* Y2Au6In (C2/m): r2SCAN meta-GGA width of the hyperbolic region 0.00 eV, mean imaginary dielectric constant ε₂ due to interband transitions at wavelengths of 800 to 2500 nm 42
* K₂Zn₃AcF₁₂ (R3̄m): r2SCAN meta-GGA formation energy from the elements -2.98 eV per atom
* NaCu₂F₆ (C2/m): r2SCAN meta-GGA me* (DOS) 9.5 mₑ, effective DOS Nc (T = 300 K) 7.3e+20 per cm³, energy separation to the next conduction band of the same spin 0.27 eV, separation between Ec↑ and Ec↓ 4.86 eV, hole effective mass 17 mₑ, density of states effective mass of holes 14 mₑ
* MgCr₃O₉ (Cc): r2SCAN+U energy above the convex hull 113 meV/atom, volumetric mass density 2.71 g/cm3
* CaLa₂Rh₄Ga₃ (P4̄m2): r2SCAN meta-GGA ρλ along the worst axis 24.4 ×10⁻¹⁶ Ω m²
* KZnScS3 (Cmcm): HSE06 hybrid DFT calculated lowest direct bandgap 3.26 eV, calculated E_gap with SO coupling 3.16 eV
* PdPtF6 (P21/c): r2SCAN meta-GGA width of the fully spin-polarized energy window below the VBM 0.18 eV, fully spin-polarised energy range at the bottom of the conduction band 0.90 eV
* Na₂GaBSe₄ (I4̄): r2SCAN meta-GGA formation energy from the elements -0.81 eV per atom
* Li₅ReO₅ (C2/m): r2SCAN meta-GGA spacing between the uppermost valence band and the next one of like spin 0.06 eV
* NaHgIF₂ (P2₁/m): r2SCAN+rVV10 b-axis hole mass mh,b 0.70 mₑ, effective hole mass along the crystallographic c axis 2.9 mₑ
* BaRuRhAs₂ (I4̄m2): r2SCAN meta-GGA bare Drude plasma energy 3.34 eV, lowest of the three principal unscreened plasma energies 2.37 eV, lowest plasmon frequency 10.61 eV, total solar absorptance of an opaque surface 55 %, daylight transmission at 10 nm thickness 33 %, width of the hyperbolic region 0.00 eV
* C₆H₁₃ClN₂ (Cmc2₁): r2SCAN + spin-orbit coupling SOC-induced valence-band spin splitting 7 meV, conduction-band spin splitting 0.00 meV